DFT results

According to hybrid DFT (HSE06), a substitutional Br impurity at the O site in β-Ga2O3 (oxygen site having 3 gallium neighbours, mean distance 1.91 Å, excess of spin-up over spin-down worth 0 μB at charge +3 and 1 μB at charge +2) (remark: one charge is never the lowest (negative U); the host also self-traps holes; from an extrapolated curve; such barriers missed their lab check, and real ones can be far lower) has a Marcus barrier for valence-band hole capture by the +2 charge state of 0.34 eV.
At the RPBE on rescaled r2SCAN geometries level, the V_B–C complex in ZrB2 (space group P6/mmm) (C 3-fold coordinated to B, vacancy creation included, C from CH4 precursor giving off H2, B removed to its elemental phase) (remark: not checked against measurements) shows a dissolution energy neglecting zero-point vibrations of 3.17 eV and a ZPE-corrected solution energy (ZPE from r2SCAN) of 2.62 eV.